At the DFT-r2SCAN level, Pr(SO4)(OH) [P21/c] shows an electron mass (at 15° from the normal to the ab plane) of 1.4 m_e, an electron mass (at 15° from a) of 2.4 m_e and an electron mass (along b) of 12 m_e.